Calculated properties

Task: estimate the r²SCAN molecular dynamics result for a recoiling C atom in SiC (silicon carbide) in F-43m (one 27.1 eV recoil event along [0.75 0.4 1] in a 184-atom cell at 0 K, 4-fold coordinated by Si, launched 54° from the vector to a bonded neighbour, initial line of flight passing 1.0 Å from the C atom 2.9 Å ahead).
Answer: number of surviving C vacancies 1, number of surviving Si vacancies 0.00, total number of atoms left in interstitial, off-lattice or antisite positions 2, number of same-species replacements 0.00 and final displacement of the primary knock-on atom 5.6 Å